First-principles data

Calculations on a neutral Sc vacancy (V_Sc) (next to 6 S) in hexagonal Sc4SbS3 [P63/mmc, #194] (48-atom cell, from the pure elements) with PET-OMAD-S (machine-learned potential) yield a defect formation energy of 1.9 eV.

Calculations on a neutral O vacancy (3-fold site) in MnPt3O6 [Cmmm] (30-atom cell, from the pure elements) with r²SCAN (remark: not the ground state) yield a defect formation energy of 2.5 eV.